Calculated properties

We ran DFT-r2SCAN on a (110)-oriented surface of CuZnBi (space group F$\bar{4}$3m) (6.6 Å thick film) and found that its mean distance to the closest neighbouring atom is 2.554 angstrom, its z$_{max}$ − z$_{min}$ of the slab's atomic positions is 5.027 angstrom and its shortest interatomic distance is 2.426 angstrom.

When HfTa$_{2}$C$_{2}$ (space group Immm) is calculated with DFT-r2SCAN, the formation energy per atom is -0.81 eV/atom.

We ran DFT-r2SCAN on a substitutional N impurity at the O site (next to 2 Hf and 1 Sn) in HfSnO$_{4}$ (space group Pmn2$_{1}$) (dopant: N, 12.5%) and found that its total magnetization of the cell is 0.999 Bohr magnetons.

When a slab cut parallel to the (110) plane of NaBa$_{2}$RuO$_{6}$ (thickness ≈ 12 Å, C substituted for the outermost O) is calculated with DFT-r2SCAN, the maximum site-projected spin moment is 1.163 Bohr magnetons.

As measured, Ba5Ta4O15 (P-3m1) has a band gap of 4.06 eV (undoped). We ran DFT (LDA) on Ba5Ta4O15 (space group P-3m1) and found that its calculated largest energy gap near the Fermi level is 2.998 eV and its calculated energy gap between occupied and unoccupied states is 2.998 eV.

We ran r2SCAN+SOC on the (11-20) surface of Hf3TiP4 (space group P3m1) (3.6 Å film) (remark: doubtful: it includes the strain energy of another functional's geometry) and found that its γ$_{surf}$ is 1.33 J m-2.

When SrCaMg$_{4}$Al$_{4}$N$_{8}$ (space group P1) is calculated with DFT-PBEsol, the cell volume per atom is 12.1 Å³ per atom.

When ErOF (space group R-3m) is calculated with PET-OMat-S+D3(BJ) (machine-learned potential), the cell volume per atom is 12.7 Å³ per atom.

We ran WC on TiNi$_{3}$Zn$_{2}$ (space group P4/mmm) and found that its DOS near E$_{F}$ (about ±0.2 eV) is 0.687 states/eV per atom.

When a (100) film of BaNiO2 (about 14 Å thick) is calculated with DFT-HSE06, the electron affinity (EA) is 2.91 eV.

We ran DFT-r2SCAN on W3Pt (space group Pm-3n) and found that its a is 5.014 angstrom, its crystal density is 19.67 g/cc, its mean distance to the closest neighbouring atom is 2.581 angstrom and its average nearest-neighbor distance around W (CN = 14) is 2.913 angstrom.

We ran DFT-HSE06 on the neutral Pt self-interstitial in PdPtGe (space group P6$_{3}$mc) (pure-element reservoirs, 36-atom supercell) (remark: doubtful: it includes the strain energy of another functional's geometry) and found that its ΔE$_{f}$ is 1.79 eV.

We ran DFT (LDA) on a (100)-oriented surface of ZrCu$_{2}$Si$_{2}$ (space group I4/mmm) (11.2 Å thick film) (remark: doubtful: it includes the strain energy of another functional's geometry) and found that its γ$_{surf}$ is 2.06 J m-2.

We ran HSE06+D3 on a two-dimensional (2D) nanosheet of InAlCl$_{6}$ (space group C2) (3-layer) and found that its calculated minimum direct energy gap is 5.439 eV.

We ran DFT-r2SCAN on BaPtAuBiSb (space group P21/m) and found that its cell volume per atom is 26.5 Å³ per atom.

We ran DFT-r2SCAN on SrMn2F6 (space group P-31m) and found that its conduction-band effective mass is 0.54 m₀.

When a (001)-oriented surface of Cd$_{4}$HgO$_{5}$ (space group I4/m) (7.1 Å thick film) is calculated with DFT-PBEsol, the calculated energy gap is 0.00 eV.

When a (100)-oriented surface of ScRu$_{2}$P$_{2}$ (space group I4/mmm) (7.9 Å thick film) is calculated with r2SCAN+SOC, the E$_{vac}$ − E$_{F}$ is 4.48 eV.

We ran r2SCAN+rVV10 on a (100)-oriented surface of CaIrNiP$_{2}$ (space group I$\bar{4}$m2) (9.9 Å thick film) and found that its DOS near E$_{F}$ (about ±0.2 eV) is 0.474 states/eV per atom.

We ran vdW-DF3-opt2 on a (101)-oriented surface of silver aluminum diselenide (space group P4$_{2}$/m) (17.2 Å thick film) and found that its electron affinity (EA) is 3.72 eV.

We ran r2SCAN+D3(BJ) on a two-dimensional (2D) nanosheet of Hf$_{2}$ZrTiSe$_{8}$ (space group C2/m) (3-layer) and found that its energy of cleavage is 0.44 J m-2.

In the lab, ZnO (P63mc) shows an electron affinity of 4.3 eV (quoted as conduction band energy). We ran DFT-r2SCAN on the (001) surface of ZnO (space group Pnma) (7.8 Å film) and found that its electron affinity (EA) is 3.67 eV.

We ran r2SCAN-L on TiCo2NiSi5 (space group P3m1) and found that its DOS near E$_{F}$ (about ±0.4 eV) is 0.399 states/eV per atom.

When a substitutional Fe impurity at the Cd site in hexagonal cadmium(II) telluride (on 1 of 18 sublattice sites) is calculated with TASK, the total magnetization of the cell is 4 Bohr magnetons and the maximum site-projected spin moment is 3.547 Bohr magnetons.

When Co$_{4}$Ga$_{3}$Al (space group P4/mmm) is calculated with DFT (LDA), the DOS near E$_{F}$ (about ±0.2 eV) is 0.685 states/eV per atom.

We ran mBEEF on a substitutional P impurity at the Te site in nickel monotelluride (space group R3m) (on 1 of 15 sublattice sites) (remark: doubtful: it includes the strain energy of another functional's geometry) and found that its substitution energy is 0.35 eV.

When the (110) surface of Nb3Au (space group P4/mmm) (9.5 Å film) is calculated with DFT-r2SCAN, the E$_{vac}$ − E$_{F}$ is 4.38 eV.

We ran OFR2 on As substituting for C (next to 3 Nb and 1 Si) in NbMo2SiC4 (space group P3m1) (1 in 16) (remark: doubtful: it includes the strain energy of another functional's geometry) and found that its substitution energy is 0.88 eV.

When a substitutional P impurity at the C site (site 4 of 4) in Ta$_{5}$V$_{2}$C$_{7}$ (space group R$\bar{3}$m) (dopant: P, 4.76%) is calculated with DFT-HSE06, the DOS near E$_{F}$ (about ±0.4 eV) is 0.284 states/eV per atom.

We ran SCAN+rVV10 on the (001) surface of Mg3PdIn (space group C2/m) (8.7 Å film) (remark: doubtful: it includes the strain energy of another functional's geometry) and found that its γ$_{surf}$ is 0.90 J m-2.

When Ba$_{3}$In$_{2}$BiSb$_{3}$ (space group Cm) is calculated with MACE-MPA-0 (machine-learned potential), the formation energy per atom is -0.72 eV/atom.

We ran GAM on a neutral Si-on-Sn antisite in Si$_{4}$Ge$_{3}$Sn (space group Amm2) (pure-element reservoirs, 32-atom supercell) (remark: doubtful: it includes the strain energy of another functional's geometry) and found that its ΔE$_{f}$ is -0.96 eV.